Calculated properties

formula	symmetry	case	theory	remark	axial ⁹¹Zr hyperfine coupling b (A∥ = a + 2b) [MHz]
monoclinic ZrO2	P21/c	vacancy of O, charge -1, spin 1/2, on the O site with 4 Zr at a mean 2.21 Å, about C1 symmetry, nucleus: Zr with 6 O at 2.10 to 2.29 Å, with the most spin	HSE06	hardly checked against measurements for such a metal; the orbital term is left out, and may be large; the isotropic part lacks core polarization	-8.52